First-principles data

According to DFT-r2SCAN, the (110) surface of HfSnS4 [Imma] (7.8 Å film) has an average distance from each atom to its closest neighbor of 2.437 angstrom, a separation of the film's two opposite outermost atomic planes of 5.879 angstrom and a min. internuclear distance of 2.395 angstrom. According to DFT-PBEsol, the (010) surface of PtPdSi2 [Pmc21] (6.0 Å film) has an average distance from each atom to its closest neighbor of 2.372 angstrom, a separation of the film's two opposite outermost atomic planes of 4.697 angstrom and a min. internuclear distance of 2.341 angstrom. At the DFT-PBEsol level, the (11-20) surface plane of ordered Ta<sub>0.5</sub>Nb<sub>0.5</sub>C [R-3m, #166] (4.7 Å film) shows an average distance from each atom to its closest neighbor of 2.162 angstrom, a separation of the film's two opposite outermost atomic planes of 3.159 angstrom and a min. internuclear distance of 2.107 angstrom. According to DFT (LDA), the (110) surface plane of rock-salt lead selenide [Fm-3m, #225] (13.1 Å film) has an average distance from each atom to its closest neighbor of 2.856 angstrom, a separation of the film's two opposite outermost atomic planes of 10.55 angstrom and a min. internuclear distance of 2.837 angstrom. According to DFT-PBE, the (110) surface plane of Li<sub>2</sub>PdAl [F-43m, #216] (6.5 Å film) has an average distance from each atom to its closest neighbor of 2.553 angstrom, a separation of the film's two opposite outermost atomic planes of 4.670 angstrom and a min. internuclear distance of 2.442 angstrom. At the DFT-PBE level, the (001) surface of FeB [Cmcm] (10.3 Å film) shows an average distance from each atom to its closest neighbor of 1.948 angstrom, a separation of the film's two opposite outermost atomic planes of 8.771 angstrom and a min. internuclear distance of 1.779 angstrom. At the DFT-PBEsol level, a (10-10)-oriented slab of zinc sulfide (about 10 Å thick, with O for the outermost S) shows an average distance from each atom to its closest neighbor of 2.110 angstrom, a vertical distance between the top and bottom atoms of 6.475 angstrom and a distance from a substituted site to the nearest host atom in the film of 1.858 angstrom. At the DFT-PBE level, the (0001) surface plane of ScZn<sub>3</sub> [P6<sub>3</sub>/mmc, #194] (8.8 Å film) shows an average distance from each atom to its closest neighbor of 2.730 angstrom, a separation of the film's two opposite outermost atomic planes of 6.720 angstrom and a min. internuclear distance of 2.660 angstrom.